DFT results

crystal  space group  method  first-shell ⟨d⟩ at the Ir site [Å]
HfCoIr2Si4  Pm, monoclinic  GGA-PBEsol  2.682
Pd3Ir2NiSi3  Pm, monoclinic  GGA-PBEsol  2.672